DFT results

the gas-phase dissociative ionization e⁻ + Ir(PF3)2 → Ir(PF3) + PF3⁺ + 2 e⁻ by B2GP-PLYP-D3(BJ)//ωB97X-D3(BJ) (remark: not checked against measurements) => thermodynamic threshold (T = 0 K) 12.89 eV
a-HfO2/a-InGaZnO4 stack, model's only O atom bonded to two In, one Ga and one Hf in the amorphous InGaZnO4 in a stack by PBEsol on HSE06 geometries (remark: atoms' shifts narrowly missed their lab check; one small model of the interface) => initial-state ΔEB(O 1s) relative to the mean EB inside amorphous InGaZnO4 -0.27 eV
reaction SiH3N(CH3)2* → N(CH3)2* + SiH3* on Si-terminated tetragonal MoSi2(112) precovered with 12.1 O per nm², cell cross-section 1.24 nm^2 by harmonic transition-state theory on optB88-vdW//rev-vdW-DF2 (remark: the same calculation in rev-vdW-DF2 missed its lab check on clean surfaces' barriers; the layer has a lower arrangement that the search missed; the surface itself rearranges; may include a further rebuilding of the surface; any barrier to entering the layer is left out; may be too fast, as any rise to the separated fragments isn't counted) => log10 of the probability of reaction per impinging gas molecule at 300 °C, provided the layer does not block it -3.9
8-formula-unit perovskite SrHfO3 cell containing 1 Y in place of Hf and 1 H on interstitial sites, space group P1, fully optimized lattice, most stable atomic arrangement found by r2SCAN+rVV10 (remark: not checked against measurements) => normalized projection of the VBM onto O atoms 0.86, normalized projection of the VBM onto Y atoms 0.10, normalised weight w_Hf at the conduction band edge 0.84, normalised weight w_Sr at the conduction band edge 0.10, normalised weight w_O at the conduction band edge 0.05
N vacancy near the interface of Si3N4 on polar GaN surfaces, 1.4 Å into the GaN from interface 1, the Ga face, (0001), of GaN against Si3N4, total charge +1, reaction: the N vacancy + H2 → 2 H on its cations by r2SCAN + transition-state theory with a kT/h prefactor (remark: one path at one site in one model; not checked against measurements) => base-10 logarithm of the reverse rate constant (s⁻¹) including zero-point energy at 125 °C -12.5, base-10 logarithm of the reverse rate constant (s⁻¹) including zero-point energy at 400 °C -1.9
TiI3(a) → TiI2(a) + I(a) on TiN(100)-N/Ti by rev-vdW-DF2 (remark: the saddle has no imaginary mode on a rigid slab) => d(Ti–I) at the transition state for the bond being cleaved 4.42 Å, total net Bader charge of the adsorbed species in the TS geometry -0.49 e, ΔE_ZPE‡ for the forward reaction -0.01 eV
the reaction BC* → B* + C* on Si-terminated MnP-type RhSi(011) (axes b < a < c) by optB88-vdW//rev-vdW-DF2 (remark: not checked against measurements) => energy change of the surface reaction, each species adsorbed on its own 1.13 eV
a-InGaZnO4 cooled at a rate of 3 × 10¹² K/s, O atom (bonded to 2 In and 1 Ga; 2.64 Å from the defect) at interstitial H (charge +1; as a hydroxyl; nearest metals Ga at 2.3 Å, Ga at 2.6 Å, In at 2.8 Å, In at 3.1 Å and In at 3.1 Å) by HSE06 on r2SCAN geometries (remark: such values missed their lab check; a learned potential made the glass) => oxygen-17 quadrupolar coupling C_Q 5.94 MHz
the aqueous equilibrium [Au(H2O)2]⁺ + C2H3N3 ⇌ [Au(C2H3N3)(H2O)]⁺ + H2O, ligand, in any protonation state: 1,2,4-triazole by ωB97M-V/SMD//B3LYP-D4 with 12 explicit outer waters plus a DLPNO-CCSD(T) correction found without them (remark: the same calculation in ωB97M-V/SMD missed its lab check; the method's mean absolute error on like measurements is 2.3 log units) => log10 of the association constant at 25 °C 9.6
zinc blende Zn0.67Mg0.33O doped with Sn on 2.08% of cation sites, charge-compensated by cation vacancies on 2.08% of cation sites, fully relaxed Zn30Mg16SnO48 supercell, one special quasi-random structure by r2SCAN+rVV10 => cell volume normalized per cation site 23.61 Å3
D024 HfPt3, geometry optimized at the r²SCAN level by r²SCAN => G/A (ballistic) across (0001) 0.137 ×10¹⁵ S/m², G/A (ballistic) across (10-10) 0.0871 ×10¹⁵ S/m², G/A (ballistic) across (11-20) 0.0874 ×10¹⁵ S/m², G/A (ballistic) across (10-11) 0.101 ×10¹⁵ S/m²
short-circuited thin-film capacitor of (001)-oriented P4mm BaTiO3 contacted by the SrO planes of two SrRuO3(001) electrodes, tFE = 17 cation layers, TiO2-terminated, film strain εxx = εyy = -3%, cubic perovskite SrRuO3 strained to the FE lattice, sharp interfaces, single domain, layer index starting at the interface at the tail of P by r2SCAN+rVV10 (remark: not checked against measurements) => local density of states at the Fermi energy in cation plane 13 3e-05 per eV per cation, local density of states at the Fermi energy in cation plane 14 3e-06 per eV per cation, local density of states at the Fermi energy in cation plane 15 0.00064 per eV per cation, local density of states at the Fermi energy in cation plane 16 0.00058 per eV per cation, local density of states at the Fermi energy in cation plane 17 0.018 per eV per cation
the gas-phase dissociative ionization e⁻ + W(NH2)2 → W(NH2)⁺ + NH2 + 2 e⁻ by B2GP-PLYP-D3(BJ)//ωB97X-D3(BJ) (remark: not checked against measurements; a ground state's spin is unsure) => thermodynamic threshold (T = 0 K) 10.79 eV
m-phase HfO2 (P21/c) containing aluminum at 6.25% and tantalum at 6.25% of all cations, in-plane lattice fixed to the polar phase's (001) plane at +2% biaxial strain, most stable orientation of this phase, one Hf28Al2Ta2O64 special quasirandom structure by GGA-PBEsol (remark: not checked against measurements) => min(apc, bpc, cpc) 5.077 Å, middle pseudocubic lattice parameter 5.080 Å, long-axis lattice parameter of the pseudocubic cell 5.334 Å
adsorbate-free Ru (0001) facet, N atom (bonded to 2 C, and to Ru of the surface) of intact adsorbed 1,2,4-triazole, coverage 0.99 × 10¹⁴ cm⁻² by RPBE ΔSCF on r2SCAN+rVV10 geometries (remark: its lab check passed, but had no case like this) => binding energy Eb of the nitrogen 1s level with respect to the Fermi energy after calibration to one experimental line 398.39 eV
cubic IrAl in Pm-3m, No. 221, suspended (110)-oriented film, 1.06 nm in thickness,, slab of 5 atomic layers, ordered N adlayer (7.9 atoms/nm²) on the top surface, 300 K, transport along [1-10] by PBEsol on rescaled r2SCAN geometries (remark: not checked against measurements) => ballistic conductance per width G/W at -0.2 eV relative to the Fermi level 7.38 G₀/nm, ballistic conductance per width G/W at -0.1 eV relative to the Fermi level 6.85 G₀/nm, ballistic conductance per width G/W at +0.1 eV relative to the Fermi level 5.13 G₀/nm, ballistic conductance per width G/W at +0.2 eV relative to the Fermi level 4.75 G₀/nm
splitting of adsorbed SiC into adsorbed carbon and adsorbed Si on Al-terminated RuAl(100) by RPBE//rev-vdW-DF2 => Ea from the adsorbed reactant 0.74 eV
ZrO2:(Y,V) in the polar Pca2₁ phase, on 3.12% and 3.12% of cation sites respectively, fully relaxed Zr30YVO64 supercell, one special quasi-random structure by DFT-LDA (remark: not checked against measurements) => a-axis lattice parameter 5.227 Å, lattice constant b 5.016 Å, lattice constant c 5.036 Å
the aqueous reaction H2O + Zr(OH)3(OSi(OH)3) → Si(OH)4 + Zr(OH)4, undissociated molecules at 1 mol/L in pure water, no explicit solvent by PBE0-D3(BJ)/SMD//B3LYP-D4 (remark: checked against only a few measurements) => free energy of reaction ΔGr (T = 25 °C) 13.3 kJ mol⁻¹
Rh(cyclo[C(CHCH3)CHCHCHCH]) adsorbed on Rh(111) precovered with 4.0 N per nm², 1.01 nm² cell by rev-vdW-DF2 => shortest Rh_ads–Rh_surf distance 2.61 Å, minimum adsorbate–surface C–Rh distance 2.17 Å, maximum C-C bond length within the adsorbate 1.53 Å, maximum Rh-C bond length within the adsorbate 2.27 Å
the reaction Al(CH3CH(CH3)O)* → Al* + CH3CH(CH3)O* on Al-terminated γ-TiAl(110) by optB88-vdW//rev-vdW-DF2 (remark: the same calculation in rev-vdW-DF2 missed its lab check; the saddle has no imaginary mode on a rigid slab) => Ea from the adsorbed reactant 0.72 eV
amorphous Al2O3 with 7.2×10¹⁴ OH/cm², reaction O-H* + AlMe2(OiPr) → O-AlMe2* + iPrOH (AlMe2(OiPr) = isopropoxodimethylaluminium) at a full inhibitor layer of bis(dimethylamino)dimethylsilane (bound by SiMe2(NMe2)2 + H* → SiC4H12N* + C2H7N; 1.8 per nm²), less one molecule per cell,, lateral cell area 1.11 nm², under 10 Pa of gas by transition-state theory on optB88-vdW//r2SCAN+rVV10 (remark: not checked against measurements; one patch of a glass that a learned potential made; the slab has a lower form; with estimated vibrations) => log10 of the rate constant from the adsorbed state in s⁻¹ at 250 °C 6.4
gas-phase reaction Ti(C5Me5)(NMe2)3 → Ti(C5Me5)(NMe2)2 + NMe2 by PBE0-D3(BJ) (remark: not checked against measurements) => DH_298 (bond dissociation enthalpy) 248.0 kJ mol⁻¹, entropy of reaction, ΔS_rxn (T = 298 K, P = 1 bar) 219 J/(mol K)
SiOCH, modeled as methylated amorphous SiO2 with 2.8 Si-CH3 and 1.4 OH per nm², bis(cyclopentadienyl)cobalt adsorbed on a full inhibitor layer of (dimethylamino)trimethylsilane (bound by SiMe3(NMe2) + H* → SiC3H9* + C2H7N; 0.7 per nm²), simulation cell cross-section 1.45 nm² by r2SCAN+rVV10 (remark: not checked against measurements; one patch of a glass that a learned potential made; the slab may have a lower form) => energy of molecular adsorption, with negative values meaning bound -0.59 eV